First-principles data

According to RPBE, an Ir self-interstitial in orthorhombic IrSi in #62 (remark: the same calculation in r2SCAN missed its lab check on diffusion in compounds; the perfect crystal would probably distort at 0 K; the crystal distorts easily, so it may depend on the cell; may not be converged with the cell's size) has an E_f + Em for diffusion along [010], stoichiometric crystal at 300 °C of 3.50 eV.